mBEEF run on rambergite (manganese sulfide), external pressure of 0.5 GPa (remark: not the ground state) finished: net magnetic moment μ = 2.5 μB per atom
HSE06 run on CoPdNi4 in C2/m, no. 12, ε = +3% along [100], all other strain components zero (remark: doubtful: the cells may be in different spin or electronic states, so their differences needn't come from the stated change) finished: net magnetic moment μ = 1.0 μB per atom
HSE06 run on MnWCo3 in Cc, no. 9 finished: net magnetic moment μ = 1.4 μB per atom
HSE06 run on VPd3 in P63/mmc finished: net magnetic moment μ = 0.0 μB per atom
vdW-DF2 run on HfNi7 in P-6m2, no. 187 finished: net magnetic moment μ = 0.1 μB per atom
OFR2 run on RbTiBr3 in P63/mmc (remark: doubtful: the k-mesh, or the interpolation on it, may be too coarse) finished: net magnetic moment μ = 0.3 μB per atom
PBEsol run on Ag2Co8Ni in C2/m, on the lattice of Rh2Co8Ni finished: net magnetic moment μ = 1.2 μB per atom
r2SCAN+rVV10 run on Si3Cr2C2N3 in R3m, no. 160, external pressure of 16 GPa finished: net magnetic moment μ = 0.5 μB per atom
r2SCAN run on CrPt2Ga in P4/mmm, no. 123 finished: net magnetic moment μ = 0.0 μB per atom
LAK run on FeIr6Cu in P4/mmm, no. 123, ε_[110] = -3.6%, uniaxial finished: net magnetic moment μ = 0.7 μB per atom
HISS run on DyMoO4 in I4_1/amd, no. 141 finished: net magnetic moment μ = 0.7 μB per atom
HSE06 run on Y2Co4Si3P in P4mm, no. 99 finished: net magnetic moment μ = 0.1 μB per atom